First-principles data

compound  space group  system  method  remark  directionally averaged hole effective mass (harmonic mean) [m₀]
MgCdZn2O4  Cmmm, orthorhombic  -  PBEsol+SOC  doubtful  0.812
C8H7ClO2Ru  P-1, triclinic  P = 2 GPa  r2SCAN+D3(BJ)  doubtful  4.078
Na3Ag3As2  R-3m  -  AM05  -  0.268
MgCdS2  Amm2  -  DFT (PBEsol)  doubtful  0.894
Ga5P2AsSb2  I-4m2  -  mTASK  -  0.160
ZnGa2Se4  Fd-3m, cubic  -  TASK  -  0.574
KMgCuSe2  P2/c  on the lattice of KMgCuS2  DFT (PBEsol)  doubtful  0.948
YCuTe2  C2/m, monoclinic  -  SCAN  -  0.318
BaBiSe2F  P4/nmm  +1% uniaxial strain along [110]  AM05  doubtful  1.832
NaCu2VS4  P-42m, tetragonal  +1.2% [110] uniaxial strain  GLLB-SC  doubtful  0.832
Ca2Hf7O16  R-3  -  r2SCAN meta-GGA  -  3.459
Mg2Cu4SiGeS6Se2  Cm  at 10 GPa  OFR2  -  0.581
COTe  R3m, rhombohedral  P = 0.5 GPa  optB88-vdW  -  1.346
BaSrCa2Bi2O  I4mm  on the lattice of BaSrCa2Sb2O  SCAN  -  0.197
HgPb3Se2Te2  R3m, rhombohedral  -  r2SCAN meta-GGA  -  0.534
BaCdSn2O6  R32, rhombohedral  -  DFT (PBEsol)  doubtful  3.068
Hf4ZrSe10  -  sheet  DFT (PBEsol)  -  0.164
Ba3Ti2O7  Imm2, orthorhombic  (010) in-plane biaxial strain of -3%, no out-of-plane cell relaxation  DFT (PBEsol)  doubtful  0.719
C14H12O8S4  P-1, triclinic  +1.2% [100] uniaxial strain  DFT-LDA  -  2.211
CuAgCrO4  I-4  -  DFT (PBEsol)  -  1.046
BaSrSc4O8  P-31m, trigonal  -  DFT (PBEsol)  doubtful  2.855
InSbF6  C2/m, monoclinic  +3% [100] uniaxial strain  r2SCAN meta-GGA  doubtful  1.265
SnHg2ZnTe4  P-4m2  -  MGGAC  -  0.742
AlBNP  C2/m, monoclinic  -  MN15-L  -  0.748